Within transition-state theory on HSE06-D3(BJ)//r2SCAN+rVV10, the reaction O-[C4H12NSi]* + HfCp(OMe)3 → O-Hf(C5H5)(OMe)2* + [C4H12NSi]OMe (HfCp(OMe)3 = (cyclopentadienyl)trimethoxohafnium) at a full inhibitor layer of bis(dimethylamino)dimethylsilane (bound by SiMe2(NMe2)2 + H* → SiC4H12N* + C2H7N; 2.1 per nm²), less one molecule per cell, on a-SiO2 with an OH site density of 4.1 sites/nm² (1.45 nm² supercell, gas pressure 10 Pa) (remark: not checked against measurements; from a constrained structure, not a true saddle; one patch of a glass that a learned potential made; the reference layer relaxed to a lower form; the slab has a lower form; with estimated vibrations) is found to have a log10 of the first-order rate constant for reaction of the adsorbed species, in s⁻¹, at 250 °C of -7.5.